DFT results

Formula & Symmetry & Method & Density of states within about 0.4 eV of the Fermi level [states/eV per atom] \\
\hline
TiW$_{3}$C$_{2}$ & P6$_{3}$/mmc & PBE & 0.775 \\